formula	space group	case	theory	remark	result
ruthenium	P63/mmc, No. 194	decohesion at a (0001) layer of tantalum atoms substituting for ruthenium, 1 Ta per 2 primitive in-plane unit cells (planar density 7.9 × 10¹⁴ cm⁻²), electrically neutral cell, fracture plane between layers initially 2.13 Å apart	r2SCAN	-	traction at a rigid opening displacement of 0.25 Å 29.1 GPa; traction at a rigid opening displacement of 0.45 Å 37.0 GPa; traction at a rigid opening displacement of 0.59 Å 38.1 GPa; traction at a rigid opening displacement of 0.65 Å 37.9 GPa; traction at a rigid opening displacement of 0.9 Å 34.1 GPa; traction at a rigid opening displacement of 1.4 Å 22.1 GPa
tin disulfide	P-3m1, No. 164	brittle cleavage parallel to the (10-10) crystallographic plane, 1T, interplanar spacing at the cut 1.06 Å, S outermost on both halves	r²SCAN+rVV10	-	traction at a rigid opening displacement of 1.05 Å 8.26 GPa; traction at a rigid opening displacement of 1.4 Å 5.32 GPa; traction at a rigid opening displacement of 1.9 Å 2.90 GPa; traction at a rigid opening displacement of 2.6 Å 1.42 GPa; traction at a rigid opening displacement of 3.6 Å 0.55 GPa
copper	Fm-3m, No. 225	decohesion at a (111) layer of silver atoms substituting for copper, 1 Ag per 2 primitive in-plane unit cells (planar density 9.04 × 10¹⁴ cm⁻²), electrically neutral cell, fracture plane between layers initially 2.06 Å apart	r2SCAN	-	traction at a rigid opening displacement of 0.25 Å 15.1 GPa; traction at a rigid opening displacement of 0.45 Å 17.8 GPa; traction at a rigid opening displacement of 0.65 Å 17.0 GPa; traction at a rigid opening displacement of 0.9 Å 14.4 GPa; traction at a rigid opening displacement of 1.4 Å 8.76 GPa; traction at a rigid opening displacement of 2.2 Å 3.32 GPa
iridium	Fm-3m, No. 225	decohesion at a (111) layer of magnesium atoms substituting for iridium, 1 Mg per 4 primitive in-plane unit cells (planar density 3.91 × 10¹⁴ cm⁻²), electrically neutral cell, fracture plane between layers initially 2.22 Å apart	r2SCAN	-	traction at a rigid opening displacement of 0.25 Å 34.4 GPa; traction at a rigid opening displacement of 0.45 Å 40.4 GPa; traction at a rigid opening displacement of 0.65 Å 37.9 GPa; traction at a rigid opening displacement of 0.9 Å 30.5 GPa; traction at a rigid opening displacement of 1.4 Å 15.9 GPa; traction at a rigid opening displacement of 2.2 Å 4.70 GPa
boron phosphide	F-43m, No. 216	brittle cleavage parallel to the (100) crystallographic plane, split across an interplanar gap of 1.13 Å, exposing phosphorus on one face and boron on the opposite face	r2SCAN	-	traction at a rigid opening displacement of 1.4 Å 22.6 GPa; traction at a rigid opening displacement of 1.9 Å 7.58 GPa; traction at a rigid opening displacement of 2.6 Å 2.33 GPa; traction at a rigid opening displacement of 3.6 Å 0.54 GPa
osmium	P63/mmc, No. 194	brittle cleavage parallel to the (0001) crystallographic plane, fracture between adjacent planes of atoms initially 2.16 Å apart	r2SCAN	-	traction at a rigid opening displacement of 1.4 Å 22.9 GPa; traction at a rigid opening displacement of 1.9 Å 11.0 GPa; traction at a rigid opening displacement of 2.6 Å 3.45 GPa; traction at a rigid opening displacement of 3.6 Å 0.73 GPa
MoSi2	I4/mmm	cleavage through a sheet of In on Si sites in the (001) plane, C11b structure, 2.44 In per nm² or 1 per 4 primitive cells of the plane, neutral cell, cut between atomic planes 1.33 Å apart, with Si outermost on both sides	r2SCAN	-	traction at a rigid opening displacement of 0.25 Å 22.5 GPa; traction at a rigid opening displacement of 0.45 Å 28.8 GPa; traction at a rigid opening displacement of 0.61 Å 29.9 GPa; traction at a rigid opening displacement of 0.65 Å 29.9 GPa; traction at a rigid opening displacement of 0.9 Å 27.2 GPa; traction at a rigid opening displacement of 1.4 Å 16.3 GPa
molybdenum	Im-3m, No. 229	decohesion at a (100) layer of manganese atoms substituting for molybdenum, 1 Mn per 4 primitive in-plane unit cells (planar density 2.52 × 10¹⁴ cm⁻²), electrically neutral cell, fracture plane between layers initially 1.58 Å apart	r2SCAN	r2SCAN probably overstates the clean faces' magnetism	traction at a rigid opening displacement of 0.25 Å 28.3 GPa; traction at a rigid opening displacement of 0.45 Å 38.0 GPa; traction at a rigid opening displacement of 0.65 Å 40.2 GPa; traction at a rigid opening displacement of 0.9 Å 37.2 GPa; traction at a rigid opening displacement of 1.4 Å 25.6 GPa; traction at a rigid opening displacement of 2.2 Å 11.9 GPa
hafnium	P63/mmc, No. 194	brittle cleavage parallel to the (0001) crystallographic plane, fracture between adjacent planes of atoms initially 2.52 Å apart	r2SCAN	r2SCAN probably overstates the clean faces' magnetism	traction at a rigid opening displacement of 1.4 Å 17.6 GPa; traction at a rigid opening displacement of 1.9 Å 11.3 GPa; traction at a rigid opening displacement of 2.6 Å 5.26 GPa; traction at a rigid opening displacement of 3.6 Å 1.48 GPa
bismuth oxyselenide	I4/mmm, No. 139	brittle cleavage parallel to the (001) crystallographic plane, anti-ThCr2Si2-type structure, cut between atomic planes 1.81 Å apart, with Se outermost on one side and Bi on the other	r2SCAN	-	traction at a rigid opening displacement of 1.05 Å 14.9 GPa; traction at a rigid opening displacement of 1.4 Å 13.5 GPa; traction at a rigid opening displacement of 1.9 Å 9.19 GPa; traction at a rigid opening displacement of 2.6 Å 3.55 GPa; traction at a rigid opening displacement of 3.6 Å 1.31 GPa
titanium nitride	Fm-3m, No. 225	decohesion at a (100) layer of chlorine atoms substituting for nitrogen, Cl coverage 2.79 nm⁻², i.e. 1 per 4 surface primitive cells, neutral supercell, 2.12 Å interplanar spacing at the cut, both fracture faces terminated by Ti and N	r2SCAN	-	traction at a rigid opening displacement of 2.2 Å 2.39 GPa